First-principles data

Compound & Symmetry & Functional & Energy of formation [eV per atom] \\
\hline
Mo2Ta3Zr6C9 & C2/m & r2SCAN & -0.74 \\